Calculated properties

Calculations on a (010)-oriented VCr5 surface (Cmmm) (12.0 Å thick) with PBEsol yield an average DOS within approximately ±0.2 eV of the Fermi level of 0.788 states/eV per atom. Calculations on the (110) surface of TaO (Pm-3m) (6.9 Å film) with PBEsol yield a work function φ of 3.52 eV. With PBEsol, we obtain for a (10-10)-oriented LiF2H surface (R-3m) (5.2 Å thick) a specific surface energy of 0.45 J/m2. With LDA, we obtain for a neutral Se antisite on the Ag site (SeAg) (site 2 of 2) in Rb2Ag2ZrSe2Te2 (C2) (calculated in a cell of 36 atoms) (remark: doubtful) a net μ_spin per cell of 0.473 Bohr magnetons and a largest local magnetic moment (spin contribution) of 0.096 Bohr magnetons.